Q: What does HSE06 hybrid DFT give for K2WO3(TeO3) (P21/m)?
A: The calculated E<sub>g</sub> (direct) is 4.48 eV and the ρ is 4.37 g/cm^3.

Task: estimate the the Boltzmann equation for a metal (on r2SCAN's electron-phonon coupling, with PBEsol's spin-orbit correction) result for the Sc-Tc-Cu-Au compound Sc<sub>8</sub>Tc<sub>4</sub>Cu<sub>3</sub>Au (#221) (spin-orbit: if heavy).
Answer: r2SCAN electron-phonon resistivity at 300 K, SOC-corrected where applicable 26.71 uOhm cm, phonon-limited resistivity at 300 K along the most conductive direction (r2SCAN, with any spin-orbit correction) 26.71 uOhm cm, ratio of worst-direction to best-direction resistivity in r2SCAN, after any SOC correction 1.00, electron MFP at 300 K (r²SCAN, incl. SOC correction if any) 12.5 nm, electron mean free time in the Drude model at 300 K 43.6 fs and ρ(300 K) for 8 nm × 8 nm wire (r2SCAN, SOC-corrected where applicable) 50.0 uOhm cm

Task: estimate the r2SCAN+U result for CsRbNi<sub>2</sub>Cr<sub>3</sub>O<sub>12</sub> (#198) (remark: the magnetic order is undecided).
Answer: magnetic moment 0.05 μ_B/atom

Q: What does r2SCAN meta-GGA give for PbThTeO6 (P212121)?
A: The ρ is 8.16 g/cm^3, the formation energy ΔE<sub>cp</sub> relative to the most competing phases is 43 meV per atom and the cohesion energy is 5.27 eV atom⁻¹.

Q: What does r2SCAN meta-GGA give for the (0001) surface plane of Rb<sub>2</sub>W<sub>3</sub>O<sub>9</sub>(SeO<sub>3</sub>) (#173)?
A: The γ<sub>surf</sub> is 0.26 J m⁻².

Q: What does SCAN give for Li<sub>5</sub>Al<sub>10</sub>Nb<sub>3</sub>V<sub>2</sub>N<sub>20</sub> (#4)?
A: The magnetic moment is 0.00 μ_B/atom.

Q: What does r2SCAN+rVV10 give for fülöppite Pb<sub>3</sub>Sb<sub>8</sub>S<sub>15</sub>?
A: The modulus of elasticity in shear is 14 GPa and the E-modulus is 35 GPa.

Task: estimate the r2SCAN+U result for Ag<sub>2</sub>BiNi<sub>2</sub>V<sub>2</sub>O<sub>8</sub>(AsO<sub>4</sub>) (#15).
Answer: modulus of elasticity in shear 36 GPa and E-modulus 97 GPa

Task: estimate the r2SCAN+U result for iron rhodium oxide (FeRh<sub>15</sub>O<sub>24</sub>) (#146).
Answer: bulk modulus 249 GPa

Q: What does r2SCAN meta-GGA give for the Dy-Rh-Cu compound Dy<sub>2</sub>RhCu (#225)?
A: The ρ is 10.18 g/cm^3, the formation energy ΔE<sub>cp</sub> relative to the most competing phases is 27 meV per atom and the density of states at the Fermi level is 0.57 per eV per atom.

Q: What does r2SCAN, static, by perturbation theory give for Mg<sub>2</sub>GeSe<sub>4</sub> (#121)?
A: The maximum co-polarised NLO coefficient d in the static limit is 18.74 pm/V and the static powder d<sub>eff</sub> is 13.72 pm/V.

Task: estimate the r2SCAN meta-GGA result for lead bismuth oxide (PbBi<sub>6</sub>O<sub>12</sub>) (#2) (temperature: 300).
Answer: c-axis lattice thermal conductivity at 300 K from the Boltzmann transport equation with r2SCAN 1.02 W/(m K)